compound, space group, system, lab value, method, remark, result
fluorite calcium fluoride, -, H_i-Y_Ca associate, -, PBE0, -, binding energy (positive if they attract) (Y_Ca(+1) + H_i(-1) → Y_Ca–H_i(0)) 0.71 eV
CsDyZnSe3, Cmcm, "(010) surface plane, top layer Cs, then 2 Se", -, r2SCAN+rVV10, -, surface energy 0.4 J/m²
FeRuO4, P21/c, "(001) surface, ending in O over O and FeRu", -, DFT-r2SCAN, -, surface energy 1.2 J/m²
aluminum nitride (AlN), -, "W_i migration, 2+ charge state, unpaired electrons: 2", -, DFT-r2SCAN, -, migration barrier (within the (0 0 1) plane) 1.86 eV; upper bound on the migration barrier (in all three dimensions) 2.18 eV
BaLaAgSe3, Cmcm, "(001) surface plane, top layer a half layer of BaAgSe, then Se, from the bulk band edges", -, r2SCAN+rVV10, -, ionization energy 4.9 eV
AgAlSeS, Cc, "F_S center, in the growth that favours it most", -, r2SCAN with HSE06 band edges, -, formation energy with Fermi level in mid gap 1.62 eV
LaAgOTe, P4/nmm, "N on Te's site, in the growth that favours it most", -, r2SCAN with HSE06 band edges, -, formation energy with Fermi level in mid gap 3.58 eV
MgSnAsP, I212121, Eu_Mg center, -, r2SCAN+rVV10 with HSE06 band edges, -, transition level above valence band (+1/0) 0.52 eV; transition level below conduction band (+1/0) 1.19 eV
Sn2As2Se5, P-3m1, -, -, r2SCAN+rVV10, -, exfoliation energy 20.5 meV/Å²; exfoliation energy 31 meV/atom; layer ionisation energy 5.04 eV
CrSnO4, Cmmm, -, -, DFT-r2SCAN, -, states at Fermi level with spin-orbit coupling 0.16 per eV per atom
CaCuCrS3, P21/m, "(100) surface, ending in Cu over S, from the bulk band edges", -, DFT-HSE06, -, electron affinity 3.9 eV
Rb3Nb2Br9, P63/mmc, "(10-10) surface plane, top layer Br, then a half layer of Rb and 4 Br, from the bulk band edges", -, DFT-HSE06, -, electron affinity 3.7 eV
WMoSe4, P-6m2, Re_W center, -, r2SCAN+rVV10 with HSE06 band edges, -, unpaired electrons (charge +1) 0.00; unpaired electrons (charge 0) 1
Sc3Ga5O12, Ia-3d, "Va_Ga center, site 24d at 0.38 0 0.25, in the growth that favours it most", -, r2SCAN with HSE06 band edges, -, formation energy with Fermi level in mid gap 2.49 eV
1T-silicon ditelluride, P-3m1, "neutral Va_Si center, Si-rich", -, r2SCAN+rVV10, ends as Te on Si's site beside a vacancy of Te, formation energy 0.9 eV
HgCdS2, Pna21, "(010) surface plane, top layer HgCdS2, then HgCdS2, from the bulk band edges", -, DFT-HSE06, -, electron affinity 4.9 eV
Ag2CdSiTe2Se2, C2, Fe on Cd's site, -, r2SCAN+rVV10 with HSE06 band edges, -, transition level above valence band (+1/0) 0.16 eV; transition level below conduction band (+1/0) 1.17 eV
pyrochlore yttrium dititanate, -, "(110) surface plane, top layer a half layer of YTi, then 2 O, from the bulk band edges", -, DFT-r2SCAN, -, ionization energy 6.3 eV
rutile magnesium fluoride, -, -, "cohesive energy = 352 kcal/mol, density = 3.18 g/cm³ (Irtran-1)", DFT-r2SCAN, -, energy above hull 0.0 meV/atom; cohesive energy 4.99 eV/atom; density 3.18 g/cm³
MgPdSi, P21/c, "(100) surface, ending in MgSi over Pd", -, DFT-r2SCAN, -, work function 4.1 eV
YNiGe3, Cmmm, "(010) surface plane, top layer 2 Ge, then Ni", -, DFT-r2SCAN, -, tensile surface stress averaged over directions 2.1 N/m
LuSBr, Pmmn, -, -, r2SCAN+rVV10, -, layer strain when freed -0.3 %; layer spacing in the crystal 7.99 Å; shortest contact between layers 3.84 Å
Ag2Nb4O11, R-3c, "(10-14) surface plane, top layer O, then Ag, from the bulk band edges", -, DFT-HSE06, -, ionization energy 7.4 eV
silicon (Si), -, Sn_Si-As_Si associate, -, DFT-r2SCAN, -, "lowest energy found relative to the nearest pair (charge +1, 3.85 Å apart) 0.15 eV; lowest energy found relative to the nearest pair (charge +1, 4.52 Å apart) 0.16 eV; lowest energy found relative to the nearest pair (charge +1, 5.45 Å apart) 0.15 eV"
La2NBr2F, Ibam, "Va_F center, in the growth that favours it most", -, r2SCAN with HSE06 band edges, -, formation energy with Fermi level in mid gap -0.38 eV
aluminum arsenide (AlAs), -, "Co_i migration, 1+ charge state, unpaired electrons: 2", -, DFT-r2SCAN, -, migration barrier (in all three dimensions) 0.80 eV
C12H10Cu3N36O2, P-1, -, -, DFT-HSE06, -, calculated layer band gap 3.25 eV
corundum-type Mg4Ta2O9, P-3c1, "Li_Mg center, site 4d at 1/3 2/3 0.31", -, DD-RSH-CAM, -, zero phonon line (electron capture at charge 0) 5.68 eV; relaxation energy (electron capture at charge 0) 1.87 eV; mean phonon energy (electron capture at charge 0) 60 meV; lower bound on the Huang Rhys factor (electron capture at charge 0) 31.4; classical barrier to nonradiative capture (electron capture at charge 0) 1.94 eV; emission peak if radiative (electron capture at charge 0) 3.81 eV
Sc5Ge2Te2, Cmce, -, -, DFT-r2SCAN, -, volume 22 Å³ per atom
alpha-quartz silica, P3221, F_i-C_O associate, -, DFT-r2SCAN, C_O–F_i(+3) can rearrange into a lower defect; C_O–F_i(+3) may not be converged; C_O–F_i can rearrange into a lower defect; the host may rearrange around C_O–F_i(+3), transition level above valence band (+3/+1) 0.25 eV
Na2BaMg(PO4)2, P-3, "(0001) surface plane, top layer a half layer of Ba, then O", -, DFT-r2SCAN, -, surface energy 0.8 J/m²
YAM (YAM), -, "Y_i center, in the growth that favours it most", -, r2SCAN with HSE06 band edges, -, formation energy with Fermi level in mid gap -0.68 eV